{"compound": "N_O near the interface of the SiO₂-capped polar faces of GaN", "system": "0.7 Å into amorphous SiO₂ from interface 1 (Ga face, (0001), of GaN), site bonded to 2 Ga + 1 Si", "method": "TASK", "remark": "one site in one model; the same calculation in HSE06 missed its lab check", "Fermi level position above the GaN VBM where the stable charge state changes between 0 and -1 [eV]": 1.42}